First-principles data

| crystal | space group | case | functional | result |
|---|---|---|---|---|
| CdZnGeSiO₆ | #7 | - | DFT-PBEsol | mean atomic volume 9 Å3/atom |
| ZnCdMgO₃ | #156 | neutral Cd-on-Zn antisite, pure-element reservoirs, 24-atom supercell | DFT-PBEsol | E_form 1.1 eV |